Simulation summary

- columbite-type magnesium metavanadate, F incorporated on the O sublattice, site 8d at 0.1 0.4 0.05: r²SCAN with HSE06 band edges (remark: further charges may be stable) unpaired-electron count n_unp at a net charge of +1 0.00, unpaired-electron count n_unp at a net charge of 0 1
- magnesium diselenite (MgSe2O5) (No. 60), Li interstitial: r²SCAN with HSE06 band edges (remark: further charges may be stable) unpaired-electron count n_unp at a net charge of +1 0.00, unpaired-electron count n_unp at a net charge of 0 1
- 2H-WS2 (P63/mmc), Hf on W's site: r²SCAN+rVV10 with HSE06 band edges unpaired-electron count n_unp at a net charge of 0 0.00, unpaired-electron count n_unp at a net charge of -1 1, unpaired-electron count n_unp at a net charge of -2 0.00
- rock-salt strontium selenide (No. 225), Se vacancy: r²SCAN+rVV10 with HSE06 band edges (remark: further charges may be stable) unpaired-electron count n_unp at a net charge of +2 0.00, unpaired-electron count n_unp at a net charge of +1 1, unpaired-electron count n_unp at a net charge of 0 0.00
- Sr2GaNbO6 (I4/m), Sr vacancy: r²SCAN with HSE06 band edges (remark: further charges may be stable) unpaired-electron count n_unp at a net charge of +2 0.00, unpaired-electron count n_unp at a net charge of -1 1, unpaired-electron count n_unp at a net charge of -2 0.00
- hexagonal antiperovskite Ba3SbN (No. 194), Sb self-interstitial: r²SCAN+rVV10 with HSE06 band edges unpaired-electron count n_unp at a net charge of +2 1, unpaired-electron count n_unp at a net charge of +1 0.00, unpaired-electron count n_unp at a net charge of -1 0.00
- Ruddlesden-Popper Ca3Ti2O7, Ti vacancy: r²SCAN with HSE06 band edges (remark: further charges may be stable) unpaired-electron count n_unp at a net charge of +4 0.00, unpaired-electron count n_unp at a net charge of +2 0.00, unpaired-electron count n_unp at a net charge of +1 1, unpaired-electron count n_unp at a net charge of 0 0.00, unpaired-electron count n_unp at a net charge of -4 0.00
- molybdenum sulfide selenide (MoSeS) (No. 164), N incorporated on the Se sublattice: r²SCAN+rVV10 with HSE06 band edges unpaired-electron count n_unp at a net charge of 0 1, unpaired-electron count n_unp at a net charge of -1 0.00
- Sr3P6O6N8 (P-3), interstitial N: r²SCAN with HSE06 band edges (remark: further charges may be stable) unpaired-electron count n_unp at a net charge of +3 0.00, unpaired-electron count n_unp at a net charge of +2 1, unpaired-electron count n_unp at a net charge of +1 0.00, unpaired-electron count n_unp at a net charge of -1 0.00, unpaired-electron count n_unp at a net charge of -3 0.00
- Zn4P6ON12 (No. 217), Al incorporated on the Zn sublattice: r²SCAN with HSE06 band edges unpaired-electron count n_unp at a net charge of +1 0.00, unpaired-electron count n_unp at a net charge of 0 1, unpaired-electron count n_unp at a net charge of -1 0.00
- BaAg2O2 (No. 141), C incorporated on the O sublattice: r²SCAN with HSE06 band edges unpaired-electron count n_unp at a net charge of +3 1, unpaired-electron count n_unp at a net charge of +2 0.00, unpaired-electron count n_unp at a net charge of +1 1, unpaired-electron count n_unp at a net charge of -1 1, unpaired-electron count n_unp at a net charge of -2 0.00
- aluminum thiophosphate (AlPS4) (No. 112), As incorporated on the S sublattice: r²SCAN+rVV10 with HSE06 band edges unpaired-electron count n_unp at a net charge of +1 0.00, unpaired-electron count n_unp at a net charge of 0 1, unpaired-electron count n_unp at a net charge of -1 0.00
- CoBO3 (No. 167), Co self-interstitial: r²SCAN with HSE06 band edges (remark: further charges may be stable) unpaired-electron count n_unp at a net charge of +2 3, unpaired-electron count n_unp at a net charge of +1 4, unpaired-electron count n_unp at a net charge of 0 5
- ordered Hg0.25Cd0.75Te (No. 121), Te antisite on the Cd site, site 2b at 0 0 0.5: r²SCAN+rVV10 with HSE06 band edges unpaired-electron count n_unp at a net charge of +2 0.00, unpaired-electron count n_unp at a net charge of +1 1, unpaired-electron count n_unp at a net charge of 0 0.00, unpaired-electron count n_unp at a net charge of -2 0.00
- C11H10O3 (No. 4), N incorporated on the O sublattice, site 2a at 0.21 1.0 0.91: r²SCAN+rVV10 with HSE06 band edges unpaired-electron count n_unp at a net charge of 0 1, unpaired-electron count n_unp at a net charge of -1 0.00
- Mg3CdTe4 (P-43m), Te vacancy: r²SCAN+rVV10 with HSE06 band edges unpaired-electron count n_unp at a net charge of +2 0.00, unpaired-electron count n_unp at a net charge of 0 0.00, unpaired-electron count n_unp at a net charge of -1 1